Computed values

r2SCAN predicts that FePd₂Ni₅ (space group #12) has a magnetic moment per atom of 0.9 Bohr magnetons per atom.
PBEsol predicts that the neutral Al vacancy (V_Al) (next to 8 Cu and 4 Ti) in TiCu₄ZnAl₂ (space group #123) (pure-element reservoirs, 32-atom supercell) has an E_form of 2.8 eV.
r2SCAN predicts that a Ti-on-Y substitution (Ti_Y) in YNi₃Zn₂ (space group #65) (1 in every 6 substituted) has a substitution energy of 1.3 eV.
HISS gives a (112̄0) slab of NiAgCu₄ (space group #164) (7.8 Å thick layer) (remark: doubtful: it includes the strain energy of another functional's geometry) a surface energy γ of 1.1 J/m2.
r2SCAN+rVV10 gives Sr₄Mg₂In₆Al₇Cd (space group #38) (intermediate defect pair) a density of states within about 0.4 eV of the Fermi energy of 0.249 states/eV per atom.
DSH gives a Si-on-P substitution (Si_P) (next to 1 Al and 3 In) in ordered In₀.₂₅Al₀.₇₅P₀.₅As₀.₅ (space group #160) (1 in every 8 substituted) a theoretical HOMO-LUMO gap of 0.000 eV.
mBEEF predicts that Pt₈Te (space group #139) (remark: doubtful: it includes the strain energy of another functional's geometry) has a heat of formation of 0.0 eV/atom.
r2SCAN predicts that a (112̄0) slab of Ba₆Pd₂Zn (space group #162) (11.8 Å thick layer) has a density of states within about 0.2 eV of the Fermi energy of 0.758 states/eV per atom.
r2SCAN gives a (101̄0) slab of Sc₄Pd₂CuIn (space group #166) (5.4 Å thick layer) a density of states within about 0.2 eV of the Fermi energy of 0.748 states/eV per atom.
PBEsol predicts that RuAuZn₂ (space group #123) has a density of states within about 0.4 eV of the Fermi energy of 0.419 states/eV per atom.
HSE06 predicts that AgAuSb₂Te₂ (space group #8) (remark: doubtful: it relaxed to a cell whose proportions differ from the given one's by over 8%) has a theoretical VBM–CBM gap of 0.0 eV.
r2SCAN gives a (101̄0) slab of Pd₆SiSb₂ (space group #189) (18.1 Å thick layer) a density of states within about 0.2 eV of the Fermi energy of 0.312 states/eV per atom.
PBEsol predicts that a (110)-cut slab of MgCu₅ (roughly 10 Å in thickness, a {311} face of the cubic parent, outermost copper substituted with gold) has a work function φ of 4.9 eV.
MGGAC gives SrLa₂Ag (space group #99) a density of states within about 0.4 eV of the Fermi energy of 1.166 states/eV per atom.
r2SCAN+SOC predicts that a (110) slab of TiNb₃ (space group #225) (13.8 Å thick layer) has a density of states within about 0.2 eV of the Fermi energy of 1.536 states/eV per atom.
r2SCAN predicts that the neutral Bi vacancy (V_Bi) (next to 3 Ca and 4 Zn) in Ca₂Zn₂Bi₃ (space group #2) (pure-element reservoirs, 28-atom supercell) has an E_form of 1.7 eV.
r2SCAN+SOC predicts that Mo₄MgAl₁₉ (space group #1) (closely spaced impurity pair) (remark: doubtful: it includes the strain energy of another functional's geometry) has an E_int of the pair (< 0 for attraction) of 0.215 eV.
PBEsol gives delta-Pd₂Al₃ a density of states within about 0.4 eV of the Fermi energy of 0.247 states/eV per atom.
PBEsol gives Sr₄Zn₂As₂BiSb (space group #8) a density of 5.399 g/cc, a ⟨dNN⟩ of 2.770 angstrom, a length of lattice vector a of 18.41 angstrom, a b of 4.423 angstrom, a cell length c of 7.268 angstrom and a lattice parameter β (conventional cell) of 90.12 deg.
PBEsol predicts that the neutral Ti vacancy (V_Ti) in Ti₆Ir₇Al₁₆ (space group #225) (29-atom supercell) has a density of states within about 0.4 eV of the Fermi energy of 0.596 states/eV per atom.
SevenNet-0 (machine-learned potential) predicts that Os4Si3Ge (space group R3) has an arithmetic mean of the Voigt and Reuss shear moduli of 33.79 GPa, an E_Hill of 95.74 GPa, a highest zone-center phonon frequency of the computed cell of 396.4 cm^-1, an E_mix (ref. OsGe and OsSi, both P213) of -10.31 meV/atom, a VRH Poisson's ratio of 0.417 and a longitudinal sound speed in the polycrystalline material of 4.174 km s⁻¹.
HSE06 gives the neutral In vacancy (V_In) (site 1 of 4) in CaLa₂In₉ (space group #123) (24-atom supercell) a density of states within about 0.4 eV of the Fermi energy of 0.414 states/eV per atom.
r2SCAN+SOC predicts that a (112̄0) slab of NaZr₂AsTe₂ (space group #166) (5.9 Å thick layer) has a work function φ of 4.0 eV.
r2SCAN predicts that a Ga-on-Al substitution (Ga_Al) (next to 8 Ag and 4 Al) in Ag₅Al₃ (space group #115) (1 in every 12 substituted) has a substitution energy of 0.2 eV.
rVV10 gives MnNb₂S₄Se₂ (space group #156) (remark: not the ground state) a length of lattice vector a of 3.390 angstrom and a cell length c of 18.79 angstrom.
MACE-MPA-0 (machine-learned potential) gives ordered In₀.₈Al₀.₂N (space group #119) a lowest zone-center optical phonon frequency (negative if imaginary) of 79.42 cm^-1.
PBEsol predicts that the (11-20) surface of Au3Ag (space group P-6m2) (5.7 Å film) has a surface energy γ of 1.2 J/m2.
SevenNet-l3i5 (machine-learned potential) gives a neutral Pd vacancy (site 5 of 5) in WPd12Sn3 (space group P4/mmm) (32-atom cell, from the pure elements) an E_form of 1.0 eV.
PBEsol gives the neutral Al vacancy (V_Al) in GaAlBN₃ (space group #9) (pure-element reservoirs, 36-atom supercell) an E_form of 8.1 eV.
r2SCAN+D3(BJ) predicts that the neutral Te vacancy (V_Te) (next to 3 Sb) in ScSbSeTe₂ (space group #12) (30-atom supercell) has a density of states within about 0.4 eV of the Fermi energy of 0.201 states/eV per atom.
r2SCAN predicts that an In-on-Zr substitution (In_Zr) in ZrSi₂ (space group #15) (1 in every 10 substituted) has a length of lattice vector a of 3.702 angstrom, a b of 15.16 angstrom, a cell length c of 3.657 angstrom, a mean dopant-site bond length (CN = 10) of 2.914 angstrom and a ΔV_atom/V_atom of 2.118 %.
r2SCAN gives a B-on-C substitution (B_C) (site 1 of 2) in shortite Na₂Ca₂C₃O₉ (1 in every 6 substituted) a cell spin magnetic moment of 1 Bohr magnetons and a highest spin moment of any atom of 0.317 Bohr magnetons.